InGa5P4As2 in Cm, Cd at the Ga position (site 4 of 5), on 1 of 15 sublattice sites by GGA-PBEsol → substitution energy 1.2 eV
tetragonal spinel nickel chromite, Al at the Ni position, on 1 of 4 sublattice sites by GGA-PBEsol (remark: doubtful) → substitution energy -4.2 eV